r2SCAN+rVV10 predicts that Fm-3m HfO2(110), distorted by relaxation, on P42/mnm RuO2(100) (remark: it rests on a soft mode; an idealized interface; this method failed its lab check) has a static (relaxed-ion) inverse interfacial capacitance of 2.3 m²/F and a static EOT adder with relaxed ions of 0.8 Å.
r2SCAN+rVV10 predicts that rutile-type ZnF2(110) with a Pt3Sn(111) overlayer (remark: this method failed a lab check: a work of adhesion's change between two substrates) has an ideal work of separation of 0.58 J/m^2, a metal–substrate work of adhesion Wa (not exceeding 2σ_metal) of 0.58 J/m^2 and a θc of 131 deg.
HSE06+SOC gives the junction between ZnCdSe (Zn content 68.75%) and GaAs0.0625P0.625Sb0.3125, coherently strained to (110)-oriented Ge (remark: this method failed a lab check: barrier for electrons) a CBO (second layer − the first layer) of 0.523 eV.
r2SCAN+rVV10 with HSE06 band edges predicts that 1L-WTeS/1L-HfSeS has a CBO (top layer − the bottom layer) of 0.341 eV.
r2SCAN+rVV10 with HSE06 band edges gives P4/nmm ThOS(001)/P213 ZrOS(100) a VBO (film − the substrate) of -0.05 eV and a CBO (film − the substrate) of -1.68 eV.
r2SCAN with hybrid band edges gives an amorphous SnO2/1L MoS2 gate stack (remark: a learned potential made the glass; this method failed its lab check) a conduction band offset (CBO, the insulator relative to the semiconductor) of -1.781 eV and a valence band offset (VBO, barrier for holes) of 2.582 eV.
r2SCAN+rVV10 gives Pm-3m TmMg(110) on Imma Zn2SnO4(001) [spinel (100)] (remark: this method failed a lab check: work of separation) an ideal work of separation of 3.51 J/m^2.
r2SCAN with HSE06 band edges predicts that the amorphous HfO2/crystalline WZrC2 interface (remark: a learned potential made the glass; doubtful) has a Schottky barrier Φp of 3.775 eV.
DFT-r2SCAN gives the CoSi2/ZnSe(001) interface an interface energy E_int of 1.56 J/m^2.
r2SCAN+rVV10 gives P-4m2 Si3Ge(110) [diamond structure (100)]/I-42d MgGeP2(100), coincidence cell 2 (remark: not checked against measurements) a VBO (film − the substrate) of 0.58 eV and a CBO (film − the substrate) of -0.65 eV.
r2SCAN with HSE06 band edges gives the Ru2Si/SiGe(001) interface a Schottky barrier Φn of 0.58 eV and a Schottky barrier Φp of 0.45 eV.
r2SCAN+rVV10 with HSE06 band edges predicts that F-43m GaAs(110)/I-42d CuInSe2(110) has a VBO (film − the substrate) of 0.24 eV.
DFT-r2SCAN predicts that arsenic replacing silicon at the interface between WSi2(110) and Si(001) (incorporated dose: 1.12x10^14 at/cm2) (remark: a nearly equal site gives another shift; an idealized interface; this method failed its lab check) has a ΔΦBn (doped − undoped) of -0.21 eV.
r2SCAN+rVV10 with HSE06 band edges gives P63mc BeO(0001)A/Pnma YFeO3(110) a VBO (film − the substrate) of -3.18 eV and a CBO (film − the substrate) of 2.78 eV.
r2SCAN+rVV10 with HSE06 band edges gives I-4 Ni3P(100) on top of P4/nmm SrTiN2(001) (remark: this method failed a lab check: a barrier's change between two metals on one substrate) a Schottky barrier Φn of 0.67 eV and a Schottky barrier Φp of 1.25 eV.
r2SCAN+rVV10 gives P-3m1 Ni2In3(0001)/P-3m1 Co2AlSi2(0001) an ideal work of separation of 2.06 J/m^2, a minimum distance across the interface d_min of 2.37 Å and a work function difference (film minus the substrate) of -0.75 eV.